First-principles data

formula & symmetry & method & r2SCAN+SOC band gap [eV] \\
\hline
lithium lead hafnium fluoride (Li2PbHfF8) & I-4, tetragonal & r2SCAN + SOC & 5.55 \\
cesium silver copper bromide (Cs2AgCuBr4) & Fddd, orthorhombic & r2SCAN + SOC & 2.27 \\
GaCsSiO4 & P63, hexagonal & r2SCAN + SOC & 4.87 \\
Lu2Ta2O7Cl2 & C2/m & r2SCAN + SOC & 3.55 \\
K3H2I & P-3m1, trigonal & r2SCAN + SOC & 3.70 \\
potassium gallium bismuth hydride (KGaBiH) & P3m1, trigonal & r2SCAN + SOC & 0.00 \\
CdB5O7F3 & Cmc21, orthorhombic & r2SCAN + SOC & 5.33 \\
thallium titanium oxide (Tl2Ti4O9) & C2/m, monoclinic & r2SCAN + SOC & 3.09 \\